DFT results

r2SCAN run on Cu6STe5 (space group Pmm2) (remark: doubtful: it includes the strain energy of another functional's geometry) finished: formation energy = -0.06 eV atom⁻¹
PET-OMat-S (machine-learned potential) run on WRuN (space group P4/nmm), -1.2% strain applied along the [100] axis finished: strain energy = 2.813 meV per atom, σ_uniaxial (tensile > 0) = -6.562 GPa
r2SCAN run on LiHgC12 (space group P6/mmm) finished: formation energy = -0.09 eV atom⁻¹
HSE06@PBE run on TlO4I (space group F-43m) finished: calculated direct gap Eg,dir = 4.748 eV